First-principles data

dissociation of adsorbed SiCl₃I into SiCl₂I* and Cl* on Si-terminated t-WSi₂(112) (tetragonal) by RPBE//rev-vdW-DF2 => apparent activation energy relative to the gas-phase reactant 0.89 eV